Computed values

Calculations on PdTi (Pm-3m) (at 16 GPa) with WC yield a density of states within about 0.2 eV of the Fermi energy of 1.446 states/eV per atom and a mean carrier speed at the Fermi energy of 3.847 10⁵ m/s.